crystal & symmetry & case & theory & remark & substitution energy [eV] \\
\hline
Nb$_3$Co & Pm$\bar{3}$n & substitutional Rh impurity at the Co site (RhCo), on 1 of 8 sublattice sites & PET-OMat-S (machine-learned potential) & - & -1.01 \\
BaMnFeAs$_2$ & I$\bar{4}$m2 & substitutional Cu impurity at the Mn site (CuMn), on 1 of 5 sublattice sites & MACE-MPA-0 (machine-learned potential) & - & 0.53 \\
La2Ni3ZnSi4 & C222 & Co substituting for Ni (5-fold site), 1 in 9 & HSE06 hybrid DFT & doubtful: it includes the strain energy of another functional's geometry & 0.88 \\
LaCu$_2$Sb$_2$Se$_2$O$_4$ & Fmmm & substitutional Ag impurity at the Cu site (AgCu), on 1 of 6 sublattice sites & rVV10 & doubtful: it relaxed to a cell whose proportions differ from the given one's by over 8% & 0.40 \\
Sn$_3$Ge$_2$Si$_2$ & P1 & substitutional As impurity at the Si site (AsSi) (next to 3 Ge and 1 Si), on 1 of 8 sublattice sites & HSE06 hybrid DFT & doubtful & 0.37 \\
AuNiBi & F$\bar{4}$3m & substitutional Zn impurity at the Ni site (ZnNi), on 1 of 8 sublattice sites & r2SCAN meta-GGA & - & 0.01 \\
Sn$_3$Sb$_2$Se$_6$ & P$\bar{3}$1m & substitutional Al impurity at the Sn site (AlSn) (site 2 of 2), on 1 of 9 sublattice sites & vdW-DF-cx & doubtful: it includes the strain energy of another functional's geometry & 0.49 \\
Al$_4$Zr$_2$C$_5$ & R$\bar{3}$m & substitutional Ru impurity at the Zr site (RuZr), on 1 of 8 sublattice sites & PET-OMAD-S (machine-learned potential) & - & 3.80 \\
YScO$_3$ & R3 & substitutional La impurity at the Sc site (LaSc) (site 2 of 2), on 1 of 8 sublattice sites & PET-OMat-S+D3(BJ) (machine-learned potential) & - & -0.08 \\
zircon ScVO$_4$ & - & substitutional Se impurity at the O site (Se$_{\mathrm{O}}$), on 1 of 24 sublattice sites & HSE06 hybrid DFT & - & 4.87 \\
CaNi$_5$Al$_7$ & C2 & substitutional Si impurity at the Al site (SiAl) (next to 6 Al and 4 Ni), on 1 of 14 sublattice sites & DFT-LDA & doubtful: it includes the strain energy of another functional's geometry & -0.27 \\
Cu$_2$HgGeS$_2$Se$_2$ & Fmm2 & substitutional Zn impurity at the Hg site (ZnHg), on 1 of 4 sublattice sites & HSE06 hybrid DFT & - & -1.11 \\
Hf3InN2 & P63/mmc & Si substituting for In, 1 in 6 & HSE06 hybrid DFT & doubtful: it includes the strain energy of another functional's geometry & -0.15 \\
CdGeP$_2$ chalcopyrite & - & substitutional Fe impurity at the Cd site (FeCd), on 1 of 8 sublattice sites & MACE-MPA-0 (machine-learned potential) & - & 0.76 \\
ordered Sc$_{0.4}$In$_{0.4}$Al$_{0.2}$N & R$\bar{3}$m & substitutional Ti impurity at the Sc site (TiSc), on 1 of 8 sublattice sites & DFT-LDA & doubtful: it includes the strain energy of another functional's geometry & 1.25 \\
CaGeTe$_2$ & R$\bar{3}$m & substitutional P impurity at the Te site (PTe), on 1 of 14 sublattice sites & r²SCAN+rVV10+SOC & - & 1.30 \\